Calculated properties

Calculations on orthorhombic CuIr$_3$ (space group No. 65) with SevenNet-l3i5 (machine-learned potential) yield a mean atomic volume of 14.0 Å3/atom.